According to r²SCAN, a Zn atom (neighbours O at 1.92, 1.97 and 2.00 Å; nearest metal Zn at 2.91 Å; 2.0 Å from the defect) at an O vacancy (charge +1; the missing O was bonded to 4 Zn; nearest metals Zn at 1.5 Å, Zn at 2.0 Å, Zn at 2.0 Å, Zn at 2.9 Å and Zn at 3.5 Å) in a-Ga-Zn-O (cation ratio Ga:Zn = 1:5) (remark: a learned potential made the glass; this form is never the stable one in HSE06) has a local s spin magnetization inside the PAW sphere of 0.036 electrons, a np↑ − np↓ within the atomic PAW sphere of 0.043 electrons and a d-projected spin population within the atomic PAW sphere of 0.008 electrons. At the transition-state theory on r2SCAN+rVV10 level, the reaction [C4H12NSi]* + Hf(NMe2)4 → NMe2* + [C4H12NSi]Hf(NMe2)3* (Hf(NMe2)4 = tetrakis(dimethylamido)hafnium) at a full inhibitor layer of bis(dimethylamino)dimethylsilane (bound by SiMe2(NMe2)2 → SiC4H12N* + C2H6N*; 1.3 per nm²) on clean TiSi₂(001) with the C54 structure (surface cell area 1.57 nm², p = 10 Pa) (remark: not checked against measurements; from a constrained structure, not a true saddle; other bonds change too; the slab has a lower form; with estimated vibrations) shows a base-10 logarithm of the Arrhenius A factor for reaction from the adsorbed precursor state in s⁻¹ at 250 °C of 8.1 and a common logarithm of the forward reaction rate coefficient (per second, from the adsorbed state) at 250 °C of -25.9.